Q: What does DFT-HSE06 give for Zr2AlC (R3m) (on the lattice of Ti2AlC)?
A: The electronic DOS in a window of about ±0.2 eV centered on the Fermi energy is 0.410 states/eV per atom and the average Fermi velocity is 4.221 10⁵ m/s.

Q: What does HSE06+D3(BJ) give for Zr2SSeTe2 (P3m1) (on the lattice of Mo2SSeTe2)?
A: The electronic DOS in a window of about ±0.2 eV centered on the Fermi energy is 0.591 states/eV per atom.

Task: estimate the r²SCAN+SOC result for Ca2ZrFeO6 (Fm-3m) (remark: doubtful: the run may have ended in a false, metastable or unconverged electronic or spin state).
Answer: electronic DOS in a window of about ±0.2 eV centered on the Fermi energy 0.391 states/eV per atom, largest on-site spin moment 1.796 Bohr magnetons and largest magnitude of the atomic orbital moment μ_L 0.084 Bohr magnetons

Task: estimate the rVV10 result for ZrIr7 (Fm-3m).
Answer: electronic DOS in a window of about ±0.2 eV centered on the Fermi energy 0.802 states/eV per atom

Q: What does MS2 give for Ta2WMo (Fm-3m)?
A: The electronic DOS in a window of about ±0.2 eV centered on the Fermi energy is 0.664 states/eV per atom and the average Fermi velocity is 7.175 10⁵ m/s.

Q: What does DFT-HSE06 give for rhombohedral hafnium aluminum carbide (Hf₂AlC) (R3m)?
A: The electronic DOS in a window of about ±0.2 eV centered on the Fermi energy is 0.203 states/eV per atom and the average Fermi velocity is 7.057 10⁵ m/s.

Q: What does mBEEF give for tetragonal intermetallic Au₃Hg₂ (I4/mmm) (remark: doubtful)?
A: The electronic DOS in a window of about ±0.2 eV centered on the Fermi energy is 0.314 states/eV per atom.

Q: What does WC give for tetragonal intermetallic PtAl₄Ga (P4/mmm)?
A: The electronic DOS in a window of about ±0.2 eV centered on the Fermi energy is 0.260 states/eV per atom.